Simulation summary

amorphous HfO2 with 6.7 OH/nm², reaction O-H* + acetone → O-(acetone·H)*, 1.19 nm² cell, gas at 10 Pa | transition-state theory on HSE06-D3(BJ)//r2SCAN+rVV10 (remark: r2SCAN+rVV10 missed its lab check on sticking probabilities; a lower path may exist; one patch of a glass that a learned potential made; with estimated vibrations) | log10 of the rate constant of the reaction from the adsorbed state in s⁻¹ (250 °C) 1.7
amorphous SiO2 with 4.1 OH per nm², reaction O-[C3H9Si]* + CoCp(CO)2 → O-Co(CO)2* + [C3H9Si]C5H5 (CoCp(CO)2 = dicarbonyl(cyclopentadienyl)cobalt) at a full inhibitor layer of (dimethylamino)trimethylsilane (bound by SiMe3(NMe2) + H* → SiC3H9* + C2H7N; 2.8 per nm²), less one molecule per cell,, 1.45 nm² cell, gas at 10 Pa | transition-state theory on HSE06-D3(BJ)//r2SCAN+rVV10 (remark: not checked against measurements; from a constrained structure, not a true saddle; one patch of a glass that a learned potential made; the slab has a lower form; with estimated vibrations) | log10 of the rate constant of the reaction from the adsorbed state in s⁻¹ (250 °C) -29.1
pristine TiN(100), reaction SiH3(NSi2H6) → SiH3* + NSi2H6*, 1.16 nm² cell, gas at 10 Pa | transition-state theory on rev-vdW-DF2//r2SCAN+rVV10 (remark: this method missed its lab check on sticking probabilities; from a constrained structure, not a true saddle; with estimated vibrations) | log10 of the rate constant of the reaction from the adsorbed state in s⁻¹ (250 °C) 12.2
bare Cu(111), reaction [C4H2S]H* + RuO4 → [C4H2S]ORuO2(OH)* at a full inhibitor layer of thiophene (bound by thiophene → C4H3S* + ½ H2; 4.7 per nm²), 1.48 nm² cell, gas at 10 Pa | transition-state theory on rev-vdW-DF2//r2SCAN+rVV10 (remark: not checked against measurements; the adsorbed precursor is ionized, so this holds only at about one per cell; with estimated vibrations) | log10 of the rate constant of the reaction from the adsorbed state in s⁻¹ (250 °C) 5.8
clean W(110), reaction [C4H9S]* + Mo(NMe2)4 → NMe2* + [C4H9S]Mo(NMe2)3 (Mo(NMe2)4 = tetrakis(dimethylamido)molybdenum) at a full inhibitor layer of butanethiol (bound by BuSH → C4H9S* + ½ H2; 6.1 per nm²), 1.48 nm² cell, gas at 10 Pa | transition-state theory on optB88-vdW//r2SCAN+rVV10 (remark: not checked against measurements; a structure isn't fully relaxed; an inhibitor lifts off the surface, over an unknown barrier; from a constrained structure, not a true saddle; its electronic state is in doubt; with estimated vibrations) | log10 of the rate constant of the reaction from the adsorbed state in s⁻¹ (250 °C) -68.0
bare Ru(0001), reaction Ru(EtCp)2 → C14H17Ru* + H* (by C-H scission; Ru(EtCp)2 = bis(ethylcyclopentadienyl)ruthenium) at a full inhibitor layer of (dimethylamino)trimethylsilane (bound by SiMe3(NMe2) → SiC5H14N* + ½ H2; 1.9 per nm²), 1.57 nm² cell, gas at 10 Pa | transition-state theory on optB88-vdW//r2SCAN+rVV10 (remark: not checked against measurements; from a constrained structure, not a true saddle; the inhibitors move aside, over an unknown barrier; the top may be a constrained point on the way into the layer; with estimated vibrations) | log10 of the rate constant of the reaction from the adsorbed state in s⁻¹ (250 °C) 7.7 | log10 of the reverse rate constant in s⁻¹ (250 °C) 8.3